Computed values

Cl/Si(100)-(2×1) (two Cl per dimer, one on each atom), recoil ejection of Si from the surface, kick along the outward normal to the Si atom, which has 4 Si-Si bonds to the surface and lies 3.15 Å below the highest atom, 1.18 nm² cell at 0 K, one trajectory after a recoil of 13.44 eV; r2SCAN molecular dynamics; net upward shift of the silicon atom 59.55 fs into the trajectory: 3.52 Å; net upward shift of the silicon atom 75.25 fs into the trajectory: 4.02 Å; net upward shift of the silicon atom 93.17 fs into the trajectory: 4.53 Å; net upward shift of the silicon atom 114.98 fs into the trajectory: 5.03 Å; net upward shift of the silicon atom 142.18 fs into the trajectory: 5.55 Å; net upward shift of the silicon atom 170.3 fs into the trajectory: 6.03 Å
reorganized amorphous Si3N4 network with fluorine and NH present, recoil ejection of Si from the surface, kick along the outward normal to the Si atom, which has 4 Si-N bonds to the surface and lies 1.73 Å below the highest atom, 1.16 nm² cell at 0 K, one trajectory after a recoil of 18.44 eV; r2SCAN molecular dynamics (remark: a learned potential made the glass); net upward shift of the silicon atom 51.32 fs into the trajectory: 3.52 Å; net upward shift of the silicon atom 67.82 fs into the trajectory: 4.03 Å; net upward shift of the silicon atom 90.32 fs into the trajectory: 4.52 Å